| formula | case | functional | remark | result |
|---|---|---|---|---|
| adsorbate-free Al(111) | reaction SiMe3(NMe2) → SiMe3* + NMe2* (dissociative adsorption), 1.10 nm² surface cell | r2SCAN+rVV10 | this method missed its lab check on barriers | activation barrier (from the adsorbed state) 1.42 eV; transition-state energy (relative to the separated reactants) 0.78 eV; reverse barrier 0.81 eV; overall barrier (largest rise from any state to a later one) 1.42 eV |
| gas-phase dissociative electron attachment e⁻ + PH2(NEt2) → PH(NEt2)⁻ + H | - | r2SCAN-D4//ωB97X-D3(BJ) | not checked against measurements | thermochemical threshold energy at 0 K 2.30 eV |